Simulation summary

Within G₀W₀@r²SCAN, before the exciton, tetragonal AlF4 (I4_1/amd) is found to have a calculated G0W0 band gap without excitonic effects of 11.27 eV.
Within G₀W₀@r²SCAN, before the exciton, scheelite-type rubidium perrhenate is found to have a calculated G0W0 band gap without excitonic effects of 7.55 eV.
triclinic KTmZrSe4 (P-1) was studied in G₀W₀@r²SCAN, before the exciton (remark: 4f levels left out), where its calculated G0W0 band gap without excitonic effects equals 2.55 eV.
cubic ordered AlSb0.75As0.25 (P-43m) was studied in G₀W₀@r²SCAN, before the exciton, where its calculated G0W0 band gap without excitonic effects equals 1.70 eV.
hexagonal BeWO4N2 (P6_3mc) was studied in G₀W₀@r²SCAN, before the exciton, where its calculated G0W0 band gap without excitonic effects equals 7.87 eV.
Within G₀W₀@r²SCAN, before the exciton, monoclinic Al2Ge5O13 (P2/m) is found to have a calculated G0W0 band gap without excitonic effects of 5.06 eV.